compound; symmetry; case; theory; cubic forces at classical thermal displacements percent of harmonic; four phonon percent of heat carrying phonons scattering; tunnelling percent of conductivity
Ge2 P4 Sr3; P2_1/c; at 300 K; r2SCAN+rVV10; 19; 4; 6
Ni1 Pt2 Se6; C2/m; at 300 K; r2SCAN+rVV10; 16; 6; 0.00
Ca2 N3 Nb1; Cmc2_1; at 600 K; r2SCAN; 20; 6; 5
Ca2BiGaO6; P21/c; at 600 K; r2SCAN; 24; 16; 34
RbMnP; P4/nmm; at 300 K; r2SCAN+rVV10; 21; 9; 1
zircon TbVO4; -; at 300 K; r2SCAN; 14; 6; 4
MgTe; Pmmn; at 300 K; r2SCAN+rVV10; 23; 24; 4
Bi1 Ir1 Mg1 O6; P-31c; at 300 K; r2SCAN; 14; 8; 5
Cu1 Rh1 S4 Sn1; Imma; at 600 K; r2SCAN; 22; 15; 7
γ-Li2BeSiO4; -; at 600 K; r2SCAN; 22; 10; 15
Ga2 P2 Sr1; P6_3/mmc; at 600 K; r2SCAN; 25; 13; 4
O7 Pt2 Sc2; Fd-3m; at 600 K; r2SCAN; 17; 9; 9
Li3BP2O8; P-1; at 300 K; r2SCAN; 13; 14; 20
Ba2 I1 P7; P2_1/m; at 600 K; r2SCAN+rVV10; 24; 15; 19
Ba2 H1 O3 Sc1; I4mm; at 300 K; r2SCAN; 14; 9; 3
PtSnS; Pca21; at 300 K; r2SCAN; 14; 5; 0.00